First-principles data

Boltzmann equation in PET-OMat, on a structure that the potential relaxed and DFT didn't gives MgNiO2 in #123 (temperature: 300) (remark: without scattering by spins) an average lattice thermal conductivity at 300 K from the Boltzmann transport equation with a machine-learned potential of 33.02 W/m·K, a lattice contribution to the thermal conductivity at 300 K, maximum over all directions (Boltzmann transport, machine-learnt potential) of 34.07 W/m·K, a κL along the lowest-κ direction at 300 K (MLIP, BTE) of 30.92 W/m·K, an anisotropy factor κ_lat(max)/κ_lat(min) at T = 300 K from the BTE with MLIP force constants of 1.10, an average lattice thermal conductivity without isotope scattering at 300 K from the Boltzmann transport equation with a machine-learned interatomic potential of 34.27 W/m·K and a 300 K lattice thermal conductivity (LTC) along a from the Peierls–Boltzmann equation using a machine-learned potential of 34.07 W/m·K.
r²SCAN predicts that tin(IV) sulfide (SnS2) in #166 has an electron-phonon coupling strength calculated with r2SCAN for 0.05 added electrons per atom of 0.50, an α²F-weighted log-average phonon energy from r2SCAN with 0.05 excess electrons per atom of 21.5 meV, a superconducting critical temperature Tc at an electron doping of 0.05 per atom (anisotropic theory, r2SCAN) of 2.7 K and a SC transition temperature (r2SCAN, electron-doped, 0.05 e⁻/atom) of 2.7 K.
r2SCAN+U gives Ca2FeOsO6 in Pna21 a ΔEf of -2.30 eV/atom.
GGA-PBEsol gives HfN2Ti in #166 a mass density of 10.15 g cm⁻³, an E_hull (compound itself excluded from the hull) of 37 meV atom⁻¹ and a N(EF) of 0.39 per eV per atom.
GGA-PBEsol predicts that La2YMg2 in I4/mmm has a mean atomic volume of 29.4 Å³/atom.
r²SCAN gives As6CaSi4Zn2 in #143 a net magnetization of 0.00 Bohr magnetons per atom.
r2SCAN+rVV10 gives S4SiTl2 in #2 a bulk modulus K of 24 GPa.
r²SCAN predicts that B6O12Te in #148 has a bulk modulus K of 34 GPa.